First-principles data

We ran r2SCAN on HgSi2O4 (space group Imma, No. 74) and found that its magnetization M is 0.00 Bohr magnetons per atom.